crystal; space group; functional; R at λ = 450 nm [%]; R at λ = 550 nm [%]; R at λ = 633 nm [%]; R at λ = 650 nm [%]
tetragonal Sr₂Zn₃Ga₄Ge; #115; r2SCAN; 56; 55; 58; 58
HfPdAuGa; F-43m; r2SCAN; 36; 55; 62; 64
CoIrSb2; P-3m1; r2SCAN; 40; 48; 52; 53
orthorhombic Zr₂NbPt; #40; r2SCAN; 62; 67; 68; 69
orthorhombic CaYbAgSi₃; #69; r2SCAN; 46; 42; 40; 40
orthorhombic Sr₃Au₄; #71; r2SCAN; 49; 43; 44; 45
La5Bi4Sb; I4/m; r2SCAN+rVV10; 39; 38; 36; 36
tetragonal YSc₂AlN; #123; r2SCAN; 52; 53; 53; 52